DFT results

crystal & space group & theory & result \\
\hline
Ga2PbBr4 & Cmmm, #65 & HSE06 & calculated least direct gap 1.89 eV; calculated band gap with spin-orbit coupling 1.46 eV; calculated least direct gap with spin-orbit coupling 1.53 eV \\
Li4ThU3Se8 & R-3m & r2SCAN & magnetic moment 0.00 μB per atom \\
IrAgSr2O6 & P-1, #2 & r2SCAN & volume 13.7 Å³ per atom \\
Ga2IrSc & Cmcm, #63 & r2SCAN & interband ε2 (0.5 eV) 44; interband ε2 (0.75 eV) 35; interband ε2 (1 eV) 29; interband ε2 (1.25 eV) 25; interband ε2 (1.5 eV) 17; interband ε2 (2 eV) 16 \\